amorphous In-Ga-O with In:Ga = 2:1, O atom (of those within 4 Å) whose 1s level changes most at interstitial H (charge -1)
functional: LAK ΔSCF on r2SCAN geometries
remark: not checked against measurements; a learned potential made the glass; some sites aren't minima in HSE06; some sites include a lasting rearrangement of the glass; most sites probably have a lower form
1-standard-deviation spread of the O 1s XPS chemical shift over 32 sites: 0.38 eV